Calculated properties

DFT-HSE06 run on Ti2W (space group I4/mmm, No. 139), neutral interstitial boron (B_i), 27-atom host supercell finished: density of states within about 0.4 eV of the Fermi level = 0.883 states/eV per atom
r2SCAN+rVV10 run on YAuBi2 (space group P4/mmm, No. 123), neutral gold vacancy (VAu), 32-atom host supercell finished: density of states within about 0.4 eV of the Fermi level = 0.449 states/eV per atom